First-principles data

formula  system  functional  remark  substitution energy (F taken from gaseous HF minus ½ H2, Si returned to solid Si) [eV]  segregation energy (from the like site 4.5 Å deep, negative if this site is favored) [eV]
F in place of one Si atom in the top plane of the Si-terminated hexagonal MoSi2(10-11) surface  F relaxes off the site  r2SCAN+rVV10 on rescaled rev-vdW-DF2 geometries  the same calculation in rev-vdW-DF2 missed its lab check on pure metals; metastable, as the impurity lies lower away from the site  0.37  -2.88